When Hf3In [I4/mmm] is calculated with r2SCAN, the dNN(Hf–Hf) is 3.05 angstrom and the first-neighbor distance r(Hf–In) is 3.05 angstrom.
When In₂K₂GeO₆ [C2/m, no. 12] is calculated with r2SCAN, the first-neighbor distance r(Ge–O) is 1.93 angstrom, the first-neighbor distance r(In–O) is 2.18 angstrom and the first-neighbor distance r(K–O) is 2.69 angstrom.
When Sc₃MnAg₃S₈ [R-3m, no. 166] is calculated with r2SCAN, the first-neighbor distance r(Mn–S) is 2.40 angstrom, the first-neighbor distance r(Sc–S) is 2.56 angstrom and the first-neighbor distance r(Ag–S) is 2.76 angstrom.
When TiHfCSe [P-3m1, no. 164] is calculated with r2SCAN, the first-neighbor distance r(Ti–C) is 2.21 angstrom, the first-neighbor distance r(Hf–C) is 2.28 angstrom and the first-neighbor distance r(Ti–Se) is 2.66 angstrom.
When TiCr₂Se₆ [C2/m, no. 12] is calculated with r²SCAN+rVV10, the first-neighbor distance r(Cr–Se) is 2.48 angstrom and the first-neighbor distance r(Ti–Se) is 2.54 angstrom.
When MgSO₄ [I-4, no. 82] is calculated with r2SCAN, the first-neighbor distance r(S–O) is 1.47 angstrom and the first-neighbor distance r(Mg–O) is 1.93 angstrom.
We ran r²SCAN+rVV10 on Al₂MnPo₄ [I-42m, no. 121] and found that its first-neighbor distance r(Al–Po) is 2.75 angstrom and its first-neighbor distance r(Mn–Po) is 2.81 angstrom.
We ran r²SCAN+rVV10 on KBN₂H₆ [P2₁, no. 4] and found that its first-neighbor distance r(N–H) is 1.02 angstrom, its first-neighbor distance r(B–H) is 1.23 angstrom and its first-neighbor distance r(K–H) is 2.71 angstrom.